DFT results

At the DFT (r2SCAN) level, Al1 Ge3 Hf2(100) in Amm2 (outermost layer HfGe$_2$, subsurface HfAlGe) shows a work function of 4.22 eV.
According to DFT (r2SCAN), β-zinc pyrovanadate(110) (outermost layer O, subsurface O and Zn) has a surface energy of 0.49 J/m2.
According to hybrid DFT (HSE06), Ge on As's site in SbAsSe3 in Pnma (remark: further charges may be stable) has a transition level above valence band (+1/-1) of 0.46 eV and a transition level below conduction band (+1/-1) of 0.47 eV.
According to hybrid DFT (HSE06), a defect pair of a missing W atom and P incorporated on the Se sublattice in 2H-tungsten diselenide (remark: P_Se–v_W(+1) can rearrange into a lower defect; P_Se–v_W can rearrange into a lower defect) has a binding energy (positive if they attract) (P_Se(0) + v_W(0) + h⁺ → P_Se–v_W(+1)) of 0.86 eV.
At the DFT (r2SCAN) level, a random solid solution of Sc$_x$Ta$_{1-x}$CoGe (x = 0.25) in Pnma shows a mean sizes of spin moments in atomic spheres (Co) of 0.66 μB.
At the hybrid DFT (HSE06) level, C$_2$H$_3$CuN$_4$S in P2$_1$/c shows a computed layer band gap of 3.85 eV.
According to PBE0, a defect pair of N incorporated on the O sublattice and Be incorporated on the Ga sublattice in β-gallium oxide (remark: Be_Ga–N_O(+2) has rearranged away from the named sites; the host may rearrange around Be_Ga–N_O(+2)) has a binding energy (positive if they attract) (Be_Ga(0) + N_O(+2) → Be_Ga–N_O(+2)) of 1.66 eV.
According to r2SCAN+rVV10 with HSE06 band edges, Cu2 Mg1 Sn1 Te4 in I$\bar{4}$2m has a p type limit above valence band of -0.01 eV and a n type limit below conduction band of 0.48 eV.
At the hybrid DFT (HSE06) level, Ti migration by the interstitial mechanism in Y2O3 in Ia-3 (bixbyite, charge +2, unpaired electrons: 2) shows a migration barrier (in all three dimensions) of 2.07 eV.
According to r2SCAN with HSE06 band edges, a missing F atom in F1 O17 Pr5 Se3 Si2 in P$\bar{1}$ (in the growth that favours it most) (remark: further charges may be stable) has a formation energy with Fermi level at valence band top (charge +1) of -2.00 eV.
At the r2SCAN+rVV10 with HSE06 band edges level, P incorporated on the Si sublattice in Ag2 Si1 Te4 Zn1 in I$\bar{4}$ shows a unpaired electrons (charge +1) of 0.00, a unpaired electrons (charge 0) of 1 and a unpaired electrons (charge -1) of 0.00.
At the r2SCAN with HSE06 band edges level, antisite Ca on the Na sublattice in devitrite (Na$_2$Ca$_3$Si$_6$O$_{16}$) (site 2i at 0.1 0.37 0.02, in the growth that favours it most) shows a formation energy with Fermi level at valence band top (charge +1) of -3.84 eV.
At the r2SCAN+U level, a neutral V vacancy in SrV4O10 in P-1 (site 2i at 0.46 0.38 0.34, V-rich) shows a change of net moment of -5 μB.
According to r2SCAN with HSE06 band edges, antisite O on the N sublattice in Mg1 N5 O2 P3 Sr1 in P2$_1$/c (site 4e at 0.32 0.02 0.7) has an emission width at 300 K (hole capture at charge -1) of 0.77 eV.
According to hybrid DFT (HSE06), H at an interstitial site in O10 Si3 Sr1 Y2 in P$\bar{1}$ has a transition level above valence band (+1/-1) of 4.55 eV and a transition level below conduction band (+1/-1) of 2.26 eV.
At the hybrid DFT (HSE06) level, the (10-2) surface of C4H6Mn2O6 in P21/c (ending in H over O, from the bulk band edges) shows an electron affinity of 1.19 eV.
At the r2SCAN with HSE06 band edges level, F incorporated on the O sublattice in strontium gallate in P2$_1$/c (site 4e at 0.19 0.72 0.42) shows a unpaired electrons (charge +1) of 0.00, a unpaired electrons (charge 0) of 1 and a unpaired electrons (charge -1) of 0.00.
At the DFT (r2SCAN) level, Mg2 S1 Se1(10$\bar{1}$1) in R$\bar{3}$m (outermost layer half a plane of Se, subsurface Mg, from the bulk band edges) shows an electron affinity of 3.27 eV.
At the DFT (r2SCAN) level, a dilute Pd solute in LaNiBN in P4/nmm (remark: it replaces Ni; with a chemical potential of -0.26 eV for the replaced atom) shows a heat of solution from its element of -0.49 eV.
At the r2SCAN with HSE06 band edges level, Co on Mg's site in Ba2MgC6O6N6 in R-3 shows a transition level above valence band (+2/+1) of 0.19 eV, a transition level below conduction band (+2/+1) of 5.50 eV, a transition level above valence band (+1/0) of 1.24 eV, a transition level below conduction band (+1/0) of 4.45 eV, a transition level above valence band (0/-1) of 4.54 eV and a transition level below conduction band (0/-1) of 1.15 eV.
At the r2SCAN+rVV10 with HSE06 band edges level, Te on Sb's site in BiSb7Te12 in C2/m (site 4i at 0.39 0 0.19, in the growth that favours it most) (remark: further charges may be stable) shows a formation energy with Fermi level at valence band top (charge +1) of 0.43 eV, a formation energy with Fermi level at valence band top (charge 0) of 0.71 eV and a formation energy with Fermi level at valence band top (charge -1) of 0.98 eV.
According to DFT (r2SCAN), the (010) surface of Y3Rh in Pnma (ending in Y over YRh) has a tensile surface stress averaged over directions of 0.5 N/m.
According to DFT (r2SCAN), Ge2 Pd1(111) in Fm$\bar{3}$m (outermost layer Ge, subsurface Pd) has a work function of 4.48 eV.
At the DFT (r2SCAN) level, strontium scandate in Pnma shows an energy above hull of 0.0 meV/atom, a cohesive energy of 6.68 eV/atom and a density of 4.60 g/cm³. Experiment gives SrSc2O4 (Pnma) a density of 4.59 g/cm³.